Calculated properties

MgBeTe2 [I-42d, #122], temperature: 300 by r2SCAN+rVV10 => highest principal lattice thermal conductivity (LTC) at room temperature from an r2SCAN phonon BTE calculation 15.99 W/(m·K), average lattice thermal conductivity κ_L at room temperature without isotope scattering (Boltzmann transport equation, r2SCAN) 17.46 W/(m·K), four-phonon (4ph) share of scattering among the phonons responsible for heat transport at room temperature from the Peierls–Boltzmann equation in r2SCAN 13.6 %, Λ at κ_cum/κ_L = 0.5 (r2SCAN phonon BTE, 300 K) 93.9 nm, lattice thermal conductivity κ_a at room temperature from r2SCAN BTE calculations 15.99 W/(m·K), κ_lat,b (300 K, BTE, r2SCAN) 15.99 W/(m·K)
chalcopyrite CdGeAs2, start: r²SCAN, carriers: holes by G0W0 from r2SCAN, with spin-orbit coupling where it matters, at 300 K => hole DOS effective mass (G0W0) 0.21 m_0
Cu2ZrTe2Se [C2/m, #12], (20-1) surface by r2SCAN => E_surf 0.19 J m-2
CaCuO3 [Pnma, #62] by r2SCAN => bulk modulus B_0 161 GPa